Simulation summary

r²SCAN+rVV10 run on WS1.25Se0.75 (space group P6_3/mmc), random alloy finished: mixing energy = 2.1 meV/atom, interaction parameter = 0.013 eV per shared site, density = 8.18 g/cm³, volume above Vegard's law = 0.5 %
hybrid DFT (HSE06) run on C3H4KN3OS3(101) (space group P-1), NS3 termination above C3H3N, from the bulk band edges finished: electron affinity = 3.18 eV
r²SCAN with HSE06 band edges run on hexagonal-diamond Ge (space group P63/mmc), In on Ge's site, in the growth that favours it most finished: formation energy with Fermi level at valence band top (charge 0) = 0.58 eV, formation energy with Fermi level at valence band top (charge -1) = 0.59 eV
hybrid DFT (HSE06) run on Sr2BN2F(100) (space group Pnma), Sr termination above F, from the bulk band edges finished: electron affinity = -0.28 eV
r²SCAN with HSE06 band edges run on hexagonal BaAl2O4 (space group P6_3), Al self-interstitial (remark: further charges may be stable) finished: transition level above valence band (+3/+1) = 4.34 eV, transition level below conduction band (+3/+1) = 1.46 eV, transition level above valence band (+1/0) = 4.95 eV, transition level below conduction band (+1/0) = 0.85 eV
r²SCAN with HSE06 band edges run on orthorhombic CaZrO3 (space group Pnma), Zr monovacancy finished: zero phonon line (electron capture at charge 0) = 3.73 eV, relaxation energy (electron capture at charge 0) = 3.27 eV
r²SCAN+rVV10 run on LaCuTeSe (space group P21/c), (112) surface, ending in La2CuTeSe over Se finished: surface energy = 0.76 J/m2
DFT (r2SCAN) run on Y4CN(110) (space group Imma), Y4CN termination above Y4CN finished: tensile surface stress averaged over directions = 1.3 N/m
hybrid DFT (HSE06) run on 3R β-CuSCN (space group R3m), S self-interstitial finished: transition level above valence band (0/-1) = 1.59 eV, transition level below conduction band (0/-1) = 1.83 eV, transition level above valence band (-1/-2) = 2.11 eV, transition level below conduction band (-1/-2) = 1.31 eV
DFT (r2SCAN) run on Sr3(BO3)As(10-13) (space group P6_3/mmc), a half-occupied layer of As termination above SrO3 finished: filled surface states above valence top = 0.71 eV, empty surface states below conduction bottom = 1.45 eV, tensile surface stress averaged over directions = 0.0 N/m
r²SCAN with HSE06 band edges run on ordered Ge0.1875Si0.8125 (space group P1), C dopant on a Ge site, 1a site, fractional coordinates 0, 0, 0, growth limit where the defect forms most readily finished: formation energy with Fermi level in mid gap = 2.16 eV
r²SCAN with HSE06 band edges run on NdEr3S6 (space group P2_1/m), Er-on-Nd antisite defect (remark: 4f levels left out) finished: transition level above valence band (+2/0) = 0.03 eV, transition level below conduction band (+2/0) = 1.77 eV
r²SCAN with HSE06 band edges run on ordered CdSiAs0.5P1.5 (space group C2), C dopant on an As site finished: transition level above valence band (0/-1) = 0.03 eV, transition level below conduction band (0/-1) = 1.88 eV
HSE06 on a learned potential's paths run on CuAu-ordered In0.5Ga0.5P, vacancy-mediated In self-diffusion, ion charge: 3, path: the easiest finished: migration barrier = 1.67 eV
hybrid DFT (HSE06) run on SrCuSb (space group P6_3/mmc), Cu monovacancy finished: transition level above valence band (0/-1) = 0.00 eV, transition level below conduction band (0/-1) = 0.40 eV
r²SCAN with HSE06 band edges run on La4Al2O9 (space group P2_1/c), Zr dopant on a La site, 4e site (0.47, 0.58, 0.19) finished: unpaired electrons (charge +1) = 0.00, unpaired electrons (charge 0) = 1, unpaired electrons (charge -1) = 0.00